Simulation summary

Formula & Space group & Theory & ΔE_g (DFT, original phase → rock salt) [eV] & ΔV/V_0 (original phase → B1) [%] \\
\hline
cubic MgPo & #216 & the relaxation of a second structure type (r2SCAN) & -1.27 & -21.7 \\
metacinnabar (HgS) & - & the relaxation of a second structure type (r2SCAN+rVV10) & 0.00 & -19.4 \\
wurtzite LiI & - & the relaxation of a second structure type (r2SCAN) & -0.06 & -17.4 \\
cubic TiH & #216 & the relaxation of a second structure type (r2SCAN+rVV10) & 0.00 & -9.9 \\